Task: estimate the r2SCAN meta-GGA result for inverse spinel magnesium orthostannate (Imma, No. 74).
Answer: highest mode slope 5.1 cm-1/GPa, highest mode Gruneisen parameter 1.13, least Gruneisen parameter of modes from 50 cm-1 -0.5 and bulk modulus 146 GPa

Task: estimate the r2SCAN meta-GGA result for the sodium tantalum oxide Na$_{5}$TaO$_{5}$ (C2/c, No. 15).
Answer: highest mode slope 6.8 cm-1/GPa, highest mode Gruneisen parameter 0.54, least Gruneisen parameter of modes from 50 cm-1 -0.9 and bulk modulus 61 GPa